When tetragonal strontium hafnium niobium oxide (Sr3HfNb2O9) (P4/mmm) is calculated with PBEsol, the electronic DOS in a window of about ±0.4 eV centered on the Fermi energy is 0.165 states/eV per atom.

When monoclinic ordered Hf0.25Zr0.5Ti0.25Si (Pm) is calculated with vdW-DF2, the volume is 17.9 A^3/atom.

We ran PBEsol on hexagonal scandium cobalt telluride (Sc6CoTe2) (P-62m) (ε = -1.5% along [0001], all other strain components zero) and found that its electronic DOS in a window of about ±0.2 eV centered on the Fermi energy is 1.227 states/eV per atom, its total energy per atom referenced to zero strain is 1.970 meV per atom and its axial stress under uniaxial loading (tensile positive) is -1.980 GPa.

We ran LDA on a two-dimensional structure of bismuth sulfide (Bi2S3) (under an in-plane biaxial strain of -2%) and found that its CBM effective mass is 0.14 m0.

We ran CHGNet 0.3.0 (machine-learned potential) on orthorhombic zirconium titanium niobium nitride (ZrTiNbN3) (Imm2) (-2.4% biaxial strain parallel to (001), zero out-of-plane strain) and found that its total energy per atom referenced to zero strain is 21.61 meV per atom and its average in-plane normal stress (+ tensile, − compressive) is -14.30 GPa.

We ran PBE+D3(BJ) on monoclinic ordered Hf0.5Ti0.5Cl4 (P2) (uniaxial strain ∥ [001]: +3%) and found that its total energy per atom referenced to zero strain is 0.830 meV per atom and its axial stress under uniaxial loading (tensile positive) is 0.321 GPa.

We ran LDA on monoclinic Si4Ge3 (C2/m) and found that its volume is 18.7 A^3/atom.

When monoclinic Co-Fe compound CoFe (Cm) (uniaxial strain ∥ [100]: +2.4%) is calculated with LDA, the electronic DOS in a window of about ±0.2 eV centered on the Fermi energy is 0.780 states/eV per atom, the degree of spin polarisation around EF is -63.40 % and the highest spin moment of any atom is 2.719 Bohr magnetons. In experiments on unstrained Fe0.5Co0.5 (B2, Pm-3m), the ordered moment is 3 μB (for Fe, ordered alloy, approximate value, polarised neutron diffraction).

We ran PBE on monoclinic ordered CGe0.5Si2.5 (Cm) and found that its ΔEf is 0.44 eV per atom.

We ran GW (G0W0@PBE) on trigonal ordered In0.5Al0.5Sb (P3m1) ((0001) in-plane biaxial strain of +1%) and found that its calculated band gap is 0.88 eV.

We ran PBEsol on rhombohedral MoSi7C8 (R3m) and found that its electronic DOS in a window of about ±0.4 eV centered on the Fermi energy is 0.121 states/eV per atom.

When InGaPSb (P3m1) is calculated with PBEsol, the a is 4.199 angstrom, the length of lattice vector c is 7.069 angstrom, the crystal density is 5.189 g cm⁻³ and the mean NN distance is 2.551 angstrom.